First-principles data

compound & system & method & remark & result \\
\hline
(101)-oriented alpha-cristobalite SiO₂ with 4.9 Q3 Si-OH surface sites per nm² & band of the Hf-O stretch of OH bonded to Hf (one mode per cell) at the reacting site after the step Hf-O-H* + ZnEt2 → Hf-O-ZnEt* + C2H6 (earlier: HfCl4 binds at O-H and loses Cl as HCl, then H2O replaces the grafted group's Cl with OH, releasing HCl (three times)), cell area 1.6 nm² & rev-vdW-DF2 & such values missed their lab check in r2SCAN+rVV10; the product may have lower forms; less sure, as it couples to atoms that were held & harmonic frequency ω 602 cm-1 \\
diamond-cubic Ge & substitutional S dopant paired with a substitutional Bi dopant, at the measured lattice, charge 0, spin 1/2, about Cs symmetry, nucleus: Bi with 3 Ge at 2.69 to 2.72 Å, part of the defect, 3.58 Å from the atom with the most spin & PBEsol on HSE06 geometries & this charge is never the stable one; sensitive to the k-mesh & net spin within the atom's Voronoi cell 0.021 electrons \\
clean α-Al₂O₃(0001) slab & C atom (in C5HF6O2; bonded to 3 F and C; one of 2 alike) of reacted hexafluoroacetylacetone (enol) (split into C5HF6O2 (on Al) and H (on O)), adsorbed at a surface density of 0.73 × 10¹⁴ per cm² & PBEsol ΔSCF on r²SCAN+rVV10 geometries & not checked against measurements; other products may be lower; less sure, as electrons probably drifted into a level that the hole pulls down & C 1s chemical shift relative to C bonded to 3 F and C in gas-phase Hhfac, mean of 2 such atoms -0.92 eV \\
amorphous In-Ga-O with In:Ga = 1:2 & O atom (neighbours Ga at 1.88 Å (which has 5 O), Ga at 2.08 Å (5 O), In at 2.17 Å (5 O), In at 2.34 Å (5 O); 1.56 Å from the defect) at an O vacancy (charge +2; the missing O was bonded to 2 In and 1 Ga; nearest metals Ga at 2.0 Å, In at 2.1 Å, In at 2.5 Å, In at 3.0 Å and In at 3.2 Å) & LAK on r²SCAN geometries & such values missed their lab check; a learned potential made the glass & C_Q (e²qQ/h) of ¹⁷O 1.49 MHz; quadrupolar asymmetry 0.23 \\
gas-phase dissociative ionization e⁻ + PdMe2(PMe3) → PdMe2 + PMe3⁺ + 2 e⁻ & - & r²SCAN-D4//ωB97X-D3(BJ) & not checked against measurements & thermodynamic energy threshold E_thr at 0 K 8.91 eV \\
clean GaAs (111)B substrate with the (2×2) surface structure & reaction Sb(CH3)3(g) → Sb(CH3)2* + CH3* (dissociative adsorption) at two atoms of one trimer (bare As and bare As), 1.66 nm² surface cell & transition-state theory on RPBE//r²SCAN+rVV10 & r2SCAN+rVV10 missed its lab check on barriers; a lower path may exist & log₁₀ of the rate of crossing the barrier from the gas, per free site, in s⁻¹, at p = 1 Torr and T = 400 °C -18.0; log₁₀ of the rate of crossing the barrier from the gas, per free site, in s⁻¹, at p = 1 Torr and T = 550 °C -14.2; log₁₀ of the rate of crossing the barrier from the gas, per free site, in s⁻¹, at p = 1 Torr and T = 700 °C -11.6 \\
Ru(0001)-p(2×2)-O (θ = 1/4, hcp sites) & surface Ru atom (bonded to 9 Ru, and to O of the adsorbate; 1.1 Å below the adsorbate-free surface's top heavy atom) beside intact adsorbed WOCl4, adsorbed at a surface density of 0.99 × 10¹⁴ per cm² & r²SCAN on r²SCAN+rVV10 geometries & at best metastable, as a reacted form is lower & Ru Bader charge (ground state) 0.17 e; Bader charge of Ru with the core hole (hole charge included) -0.12 e \\
the reaction H2O* + F* → HF* + OH* on Rh(111) precovered with 11.9 F per nm² & 1.01 nm² cell & rev-vdW-DF2 & this method missed its lab check on clean surfaces' barriers; the barrier may be too low, as DFT didn't follow the whole path & E_act vs. separately adsorbed reactants 0.86 eV \\